Calculated properties

Task: estimate the ωB97X-D3(BJ) result for gaseous RhH(PF3) (name: hydrido(trifluorophosphine)rhodium).
Answer: Hirshfeld charge on the Rh atom 0.12 e, Hirshfeld charge on the H atom -0.07 e and Hirshfeld charge on the trifluorophosphine ligand -0.05 e

Q: What does ωB97X-D3(BJ) give for gaseous Rh(MeCp) (name: (methylcyclopentadienyl)rhodium)?
A: The Hirshfeld charge on the Rh atom is 0.23 e, the Hirshfeld charge on the methylcyclopentadienyl ligand is -0.23 e, the Hirshfeld spin population on the Rh atom is 1.58 and the Hirshfeld spin population on the methylcyclopentadienyl ligand is 0.42.

Q: What does ωB97X-D3(BJ) give for gaseous Rh(dmae)⁻ (quartet, anion of: (2-dimethylaminoethoxo)rhodium) (remark: a ground state's spin is unsure)?
A: The Hirshfeld charge on the Rh atom is -0.42 e, the Hirshfeld charge on the 2-dimethylaminoethoxo ligand is -0.57 e, the Hirshfeld spin population on the Rh atom is 2.71 and the Hirshfeld spin population on the 2-dimethylaminoethoxo ligand is 0.29.

Q: What does ωB97X-D3(BJ) give for gaseous RhCp(CO)(PMe3) (name: carbonyl(cyclopentadienyl)(trimethylphosphine)rhodium)?
A: The Hirshfeld charge on the Rh atom is 0.13 e, the Hirshfeld charge on the cyclopentadienyl ligand is -0.18 e, the Hirshfeld charge on the carbonyl ligand is -0.16 e and the Hirshfeld charge on the trimethylphosphine ligand is 0.22 e.

Task: estimate the ωB97X-D3(BJ) result for gaseous RhOCl2⁻ (triplet, anion of: dichlorooxorhodium).
Answer: Hirshfeld charge on the Rh atom 0.28 e, Hirshfeld charge on the O atom -0.35 e, Hirshfeld charge on each Cl atom -0.46 e, Hirshfeld spin population on the Rh atom 1.16, Hirshfeld spin population on the O atom 0.72 and Hirshfeld spin population on each Cl atom 0.06

Task: estimate the ωB97X-D3(BJ) result for gaseous RhF3 (name: rhodium trifluoride).
Answer: Hirshfeld charge on the Rh atom 0.75 e, Hirshfeld charge on each F atom -0.25 e, Hirshfeld spin population on the Rh atom 1.50, lowest Hirshfeld spin population on one F atom 0.09 and highest Hirshfeld spin population on one F atom 0.20

Q: What does ωB97X-D3(BJ) give for gaseous RhCp(OH2)⁺ (doublet, cation of: aqua(cyclopentadienyl)rhodium)?
A: The Hirshfeld charge on the Rh atom is 0.46 e, the Hirshfeld charge on the cyclopentadienyl ligand is 0.29 e, the Hirshfeld charge on the aqua ligand is 0.25 e, the Hirshfeld spin population on the Rh atom is 0.73, the Hirshfeld spin population on the cyclopentadienyl ligand is 0.24 and the Hirshfeld spin population on the aqua ligand is 0.02.

Task: estimate the ωB97X-D3(BJ) result for gaseous RhCp(CO)(py) (name: carbonyl(cyclopentadienyl)(pyridine)rhodium).
Answer: Hirshfeld charge on the Rh atom 0.17 e, Hirshfeld charge on the cyclopentadienyl ligand -0.21 e, Hirshfeld charge on the carbonyl ligand -0.17 e and Hirshfeld charge on the pyridine ligand 0.20 e

Q: What does ωB97X-D3(BJ) give for gaseous RhBr4⁺ (singlet, cation of: rhodium tetrabromide)?
A: The Hirshfeld charge on the Rh atom is 0.47 e and the Hirshfeld charge on each Br atom is 0.13 e.

Q: What does ωB97X-D3(BJ) give for gaseous Rh(O)H2⁻ (singlet, anion of: dihydridooxorhodium)?
A: The Hirshfeld charge on the Rh atom is -0.10 e, the Hirshfeld charge on the O atom is -0.55 e and the Hirshfeld charge on each H atom is -0.17 e.

Q: What does ωB97X-D3(BJ) give for gaseous RhOCl2 (name: dichlorooxorhodium)?
A: The Hirshfeld charge on the Rh atom is 0.55 e, the Hirshfeld charge on the O atom is -0.19 e, the Hirshfeld charge on each Cl atom is -0.18 e, the Hirshfeld spin population on the Rh atom is 0.55, the Hirshfeld spin population on the O atom is 0.43 and the Hirshfeld spin population on each Cl atom is 0.01.

Task: estimate the ωB97X-D3(BJ) result for gaseous RhH(PF3)4 (name: hydridotetrakis(trifluorophosphine)rhodium).
Answer: Hirshfeld charge on the Rh atom -0.02 e, Hirshfeld charge on the H atom -0.05 e, least positive Hirshfeld charge on one trifluorophosphine ligand 0.01 e and most positive Hirshfeld charge on one trifluorophosphine ligand 0.05 e